Calculated properties

A substitutional lead impurity at the indium site in rhombohedral zinc indium gallium oxide (ZnInGaO4) (R3m) (ordered model, charge +1, no free-carrier scattering, 1e20 defects/cm³) was studied in PBEsol (partly with r2SCAN force constants) + T-matrix and Boltzmann transport (remark: the same calculation in r2SCAN missed its lab check on dopants that give free carriers; the defect's scattering is probably a little low; the real, disordered material conducts heat much less well), where its average inverse relaxation time for phonon-defect scattering at 0.5 THz (force-constant change ΔK only) equals 0.0037 ns⁻¹, its average inverse relaxation time for phonon-defect scattering at 1 THz (force-constant change ΔK only) equals 0.050 ns⁻¹, its average inverse relaxation time for phonon-defect scattering at 1.5 THz (force-constant change ΔK only) equals 0.24 ns⁻¹, its average inverse relaxation time for phonon-defect scattering at 2 THz (force-constant change ΔK only) equals 0.68 ns⁻¹, its average inverse relaxation time for phonon-defect scattering at 3 THz (force-constant change ΔK only) equals 10 ns⁻¹ and its average inverse relaxation time for phonon-defect scattering at 4 THz (force-constant change ΔK only) equals 21 ns⁻¹.
A substitutional bismuth impurity at the gallium site in monoclinic Ga2O3 (octahedral Ga site, neutral, 1e20 defects/cm³) was studied in r2SCAN + T-matrix and Boltzmann transport (remark: this method missed its lab check), where its average inverse relaxation time for phonon-defect scattering at 1.5 THz (force-constant change ΔK only) equals 7.4 ns⁻¹, its average inverse relaxation time for phonon-defect scattering at 2 THz (force-constant change ΔK only) equals 110 ns⁻¹, its average inverse relaxation time for phonon-defect scattering at 3 THz (force-constant change ΔK only) equals 69 ns⁻¹, its average inverse relaxation time for phonon-defect scattering at 4 THz (force-constant change ΔK only) equals 87 ns⁻¹ and its average inverse relaxation time for phonon-defect scattering at 6 THz (force-constant change ΔK only) equals 65 ns⁻¹.
A substitutional iridium impurity at the carbon site in 4H-SiC (P63mc) (4H polytype, quasi-cubic (k) C site, charge -1, Ir relaxed off the site, no free-carrier scattering, 1e20 defects/cm³) was studied in r2SCAN + T-matrix and Boltzmann transport (remark: this method missed its lab check on dopants that give free carriers; the defect's scattering is probably a little low), where its average inverse relaxation time for phonon-defect scattering at 2 THz (force-constant change ΔK only) equals 0.22 ns⁻¹, its average inverse relaxation time for phonon-defect scattering at 3 THz (force-constant change ΔK only) equals 1.2 ns⁻¹, its average inverse relaxation time for phonon-defect scattering at 4 THz (force-constant change ΔK only) equals 4.7 ns⁻¹, its average inverse relaxation time for phonon-defect scattering at 6 THz (force-constant change ΔK only) equals 46 ns⁻¹, its average inverse relaxation time for phonon-defect scattering at 8 THz (force-constant change ΔK only) equals 150 ns⁻¹ and its average inverse relaxation time for phonon-defect scattering at 12 THz (force-constant change ΔK only) equals 110 ns⁻¹.
A substitutional erbium impurity at the hafnium site in monoclinic HfO2 (P21/c) (charge -1, no free-carrier scattering, 1e20 defects/cm³) was studied in r2SCAN + T-matrix and Boltzmann transport (remark: this method missed its lab check on dopants that give free carriers; the defect's scattering is probably a little low; the host's anharmonic force constants fit less well than usual), where its average inverse relaxation time for phonon-defect scattering at 1.5 THz (force-constant change ΔK only) equals 0.46 ns⁻¹, its average inverse relaxation time for phonon-defect scattering at 2 THz (force-constant change ΔK only) equals 1.4 ns⁻¹, its average inverse relaxation time for phonon-defect scattering at 3 THz (force-constant change ΔK only) equals 6.9 ns⁻¹, its average inverse relaxation time for phonon-defect scattering at 4 THz (force-constant change ΔK only) equals 15 ns⁻¹, its average inverse relaxation time for phonon-defect scattering at 6 THz (force-constant change ΔK only) equals 23 ns⁻¹ and its average inverse relaxation time for phonon-defect scattering at 8 THz (force-constant change ΔK only) equals 47 ns⁻¹.
Within PBEsol (partly with r2SCAN force constants) + T-matrix and Boltzmann transport, interstitial B in rutile GeO2 (P42/mnm) (charge +3, no free-carrier scattering, 1e20 defects/cm³) (remark: the same calculation in r2SCAN missed its lab check on dopants that give free carriers; the defect's scattering is probably a little low) is found to have an average inverse relaxation time for phonon-defect scattering at 1.5 THz (force-constant change ΔK only) of 1.0 ns⁻¹, an average inverse relaxation time for phonon-defect scattering at 2 THz (force-constant change ΔK only) of 3.2 ns⁻¹, an average inverse relaxation time for phonon-defect scattering at 3 THz (force-constant change ΔK only) of 19 ns⁻¹, an average inverse relaxation time for phonon-defect scattering at 4 THz (force-constant change ΔK only) of 88 ns⁻¹, an average inverse relaxation time for phonon-defect scattering at 6 THz (force-constant change ΔK only) of 110 ns⁻¹ and an average inverse relaxation time for phonon-defect scattering at 8 THz (force-constant change ΔK only) of 110 ns⁻¹.
Within r2SCAN + T-matrix and Boltzmann transport, a substitutional vanadium impurity at the silicon site in β-Si3N4 (charge +1, no free-carrier scattering, 1e20 defects/cm³) (remark: this method missed its lab check on dopants that give free carriers; the defect's scattering is probably a little low; this method makes the pure crystal's conductivity far too high) is found to have an average inverse relaxation time for phonon-defect scattering at 2 THz (force-constant change ΔK only) of 0.29 ns⁻¹, an average inverse relaxation time for phonon-defect scattering at 3 THz (force-constant change ΔK only) of 2.9 ns⁻¹, an average inverse relaxation time for phonon-defect scattering at 4 THz (force-constant change ΔK only) of 4.3 ns⁻¹, an average inverse relaxation time for phonon-defect scattering at 6 THz (force-constant change ΔK only) of 30 ns⁻¹, an average inverse relaxation time for phonon-defect scattering at 8 THz (force-constant change ΔK only) of 56 ns⁻¹ and an average inverse relaxation time for phonon-defect scattering at 12 THz (force-constant change ΔK only) of 52 ns⁻¹.
Within HSE06 (partly with r2SCAN force constants) + T-matrix and Boltzmann transport, Mg on Zn's site in ZnTe (F-43m) (neutral, 1e20 defects/cm³) (remark: the same calculation in r2SCAN missed its lab check; the change in the bonds probably reaches beyond the atoms calculated) is found to have an average inverse relaxation time for phonon-defect scattering at 0.5 THz (force-constant change ΔK only) of 0.023 ns⁻¹, an average inverse relaxation time for phonon-defect scattering at 1 THz (force-constant change ΔK only) of 0.82 ns⁻¹, an average inverse relaxation time for phonon-defect scattering at 1.5 THz (force-constant change ΔK only) of 15 ns⁻¹ and an average inverse relaxation time for phonon-defect scattering at 2 THz (force-constant change ΔK only) of 7.6 ns⁻¹.
A substitutional molybdenum impurity at the indium site in w-InN (charge +3, no free-carrier scattering, 1e20 defects/cm³) was studied in PBEsol (partly with r2SCAN force constants) + T-matrix and Boltzmann transport (remark: the same calculation in r2SCAN missed its lab check on dopants that give free carriers; the defect's scattering is probably a little low; the change in the bonds probably reaches beyond the atoms calculated; from a small supercell, whose images affect the defect strongly; the host's gap nearly or wholly closes in this functional), where its average inverse relaxation time for phonon-defect scattering at 0.5 THz (force-constant change ΔK only) equals 0.025 ns⁻¹, its average inverse relaxation time for phonon-defect scattering at 1 THz (force-constant change ΔK only) equals 0.43 ns⁻¹, its average inverse relaxation time for phonon-defect scattering at 1.5 THz (force-constant change ΔK only) equals 2.7 ns⁻¹, its average inverse relaxation time for phonon-defect scattering at 2 THz (force-constant change ΔK only) equals 11 ns⁻¹, its average inverse relaxation time for phonon-defect scattering at 3 THz (force-constant change ΔK only) equals 65 ns⁻¹ and its average inverse relaxation time for phonon-defect scattering at 4 THz (force-constant change ΔK only) equals 81 ns⁻¹.
Within r2SCAN + T-matrix and Boltzmann transport, a substitutional tantalum impurity at the aluminum site in w-AlN (charge +1, 1 unpaired electron, no free-carrier scattering, 1e20 defects/cm³) (remark: this method missed its lab check on dopants that give free carriers; the defect's scattering is probably a little low; leaves out scattering by the defect's spin or reorientation; the force constants are rough) is found to have an average inverse relaxation time for phonon-defect scattering at 2 THz (force-constant change ΔK only) of 1.3 ns⁻¹, an average inverse relaxation time for phonon-defect scattering at 3 THz (force-constant change ΔK only) of 9.3 ns⁻¹, an average inverse relaxation time for phonon-defect scattering at 4 THz (force-constant change ΔK only) of 69 ns⁻¹, an average inverse relaxation time for phonon-defect scattering at 6 THz (force-constant change ΔK only) of 130 ns⁻¹, an average inverse relaxation time for phonon-defect scattering at 8 THz (force-constant change ΔK only) of 84 ns⁻¹ and an average inverse relaxation time for phonon-defect scattering at 12 THz (force-constant change ΔK only) of 65 ns⁻¹.
Within HSE06 (partly with r2SCAN force constants) + T-matrix and Boltzmann transport, a carbon interstitial defect in zinc-blende InP (neutral, 2 unpaired electrons, 1e20 defects/cm³) (remark: the same calculation in r2SCAN missed its lab check; leaves out scattering by the defect's spin or reorientation; rough, as an atom is too loosely held to be harmonic) is found to have an average inverse relaxation time for phonon-defect scattering at 0.5 THz (force-constant change ΔK only) of 0.089 ns⁻¹, an average inverse relaxation time for phonon-defect scattering at 1 THz (force-constant change ΔK only) of 2.4 ns⁻¹, an average inverse relaxation time for phonon-defect scattering at 1.5 THz (force-constant change ΔK only) of 62 ns⁻¹, an average inverse relaxation time for phonon-defect scattering at 2 THz (force-constant change ΔK only) of 46 ns⁻¹ and an average inverse relaxation time for phonon-defect scattering at 3 THz (force-constant change ΔK only) of 45 ns⁻¹.
Barium at a substitutional site in diamond (C) (charge -2, no free-carrier scattering, 1e20 defects/cm³) was studied in r2SCAN + T-matrix and Boltzmann transport (remark: this method missed its lab check on dopants that give free carriers), where its average inverse relaxation time for phonon-defect scattering at 4 THz (force-constant change ΔK only) equals 1.4 ns⁻¹, its average inverse relaxation time for phonon-defect scattering at 6 THz (force-constant change ΔK only) equals 8.8 ns⁻¹, its average inverse relaxation time for phonon-defect scattering at 8 THz (force-constant change ΔK only) equals 42 ns⁻¹, its average inverse relaxation time for phonon-defect scattering at 12 THz (force-constant change ΔK only) equals 380 ns⁻¹, its average inverse relaxation time for phonon-defect scattering at 16 THz (force-constant change ΔK only) equals 190 ns⁻¹ and its average inverse relaxation time for phonon-defect scattering at 24 THz (force-constant change ΔK only) equals 180 ns⁻¹.
An arsenic interstitial defect in wurtzite BeO (P63mc) (charge +3, no free-carrier scattering, 1e20 defects/cm³) was studied in r2SCAN + T-matrix and Boltzmann transport (remark: this method missed its lab check on dopants that give free carriers; the defect's scattering is probably a little low), where its average inverse relaxation time for phonon-defect scattering at 3 THz (force-constant change ΔK only) equals 3.3 ns⁻¹, its average inverse relaxation time for phonon-defect scattering at 4 THz (force-constant change ΔK only) equals 12 ns⁻¹, its average inverse relaxation time for phonon-defect scattering at 6 THz (force-constant change ΔK only) equals 170 ns⁻¹, its average inverse relaxation time for phonon-defect scattering at 8 THz (force-constant change ΔK only) equals 270 ns⁻¹, its average inverse relaxation time for phonon-defect scattering at 12 THz (force-constant change ΔK only) equals 260 ns⁻¹ and its average inverse relaxation time for phonon-defect scattering at 16 THz (force-constant change ΔK only) equals 300 ns⁻¹.
Within PBEsol (partly with r2SCAN force constants) + T-matrix and Boltzmann transport, a substitutional bismuth impurity at the aluminum site in corundum (Al2O3) (charge +2, no free-carrier scattering, 1e20 defects/cm³) (remark: the same calculation in r2SCAN missed its lab check on dopants that give free carriers; the defect's scattering is probably a little low) is found to have an average inverse relaxation time for phonon-defect scattering at 2 THz (force-constant change ΔK only) of 0.42 ns⁻¹, an average inverse relaxation time for phonon-defect scattering at 3 THz (force-constant change ΔK only) of 2.3 ns⁻¹, an average inverse relaxation time for phonon-defect scattering at 4 THz (force-constant change ΔK only) of 8.4 ns⁻¹, an average inverse relaxation time for phonon-defect scattering at 6 THz (force-constant change ΔK only) of 82 ns⁻¹, an average inverse relaxation time for phonon-defect scattering at 8 THz (force-constant change ΔK only) of 130 ns⁻¹ and an average inverse relaxation time for phonon-defect scattering at 12 THz (force-constant change ΔK only) of 160 ns⁻¹.
Within PBEsol (partly with r2SCAN force constants) + T-matrix and Boltzmann transport, a nitrogen interstitial defect in cubic In2O3 (charge +3, no free-carrier scattering, 1e20 defects/cm³) (remark: the same calculation in r2SCAN missed its lab check on dopants that give free carriers; the defect's scattering is probably a little low; rough, as an atom is too loosely held to be harmonic) is found to have an average inverse relaxation time for phonon-defect scattering at 0.5 THz (force-constant change ΔK only) of 0.21 ns⁻¹, an average inverse relaxation time for phonon-defect scattering at 1 THz (force-constant change ΔK only) of 3.5 ns⁻¹, an average inverse relaxation time for phonon-defect scattering at 1.5 THz (force-constant change ΔK only) of 21 ns⁻¹, an average inverse relaxation time for phonon-defect scattering at 2 THz (force-constant change ΔK only) of 98 ns⁻¹, an average inverse relaxation time for phonon-defect scattering at 3 THz (force-constant change ΔK only) of 110 ns⁻¹ and an average inverse relaxation time for phonon-defect scattering at 4 THz (force-constant change ΔK only) of 100 ns⁻¹.
Within r2SCAN + T-matrix and Boltzmann transport, sulfur at a substitutional site in c-Si (neutral, 1e20 defects/cm³) (remark: this method missed its lab check; rough, as its electronic state depends on the k-points; sensitive to a small gap between the defect's levels) is found to have an average inverse relaxation time for phonon-defect scattering at 1 THz (force-constant change ΔK only) of 1.4 ns⁻¹, an average inverse relaxation time for phonon-defect scattering at 1.5 THz (force-constant change ΔK only) of 11 ns⁻¹, an average inverse relaxation time for phonon-defect scattering at 2 THz (force-constant change ΔK only) of 70 ns⁻¹, an average inverse relaxation time for phonon-defect scattering at 3 THz (force-constant change ΔK only) of 240 ns⁻¹, an average inverse relaxation time for phonon-defect scattering at 4 THz (force-constant change ΔK only) of 120 ns⁻¹ and an average inverse relaxation time for phonon-defect scattering at 6 THz (force-constant change ΔK only) of 120 ns⁻¹.
A substitutional vanadium impurity at the zinc site in wurtzite ZnO (charge +1, 2 unpaired electrons, no free-carrier scattering, 1e20 defects/cm³) was studied in HSE06 (partly with r2SCAN force constants) + T-matrix and Boltzmann transport (remark: the same calculation in r2SCAN missed its lab check on dopants that give free carriers; the defect's scattering is probably a little low; leaves out scattering by the defect's spin or reorientation), where its average inverse relaxation time for phonon-defect scattering at 1.5 THz (force-constant change ΔK only) equals 0.38 ns⁻¹, its average inverse relaxation time for phonon-defect scattering at 2 THz (force-constant change ΔK only) equals 1.1 ns⁻¹, its average inverse relaxation time for phonon-defect scattering at 3 THz (force-constant change ΔK only) equals 15 ns⁻¹ and its average inverse relaxation time for phonon-defect scattering at 4 THz (force-constant change ΔK only) equals 9.4 ns⁻¹.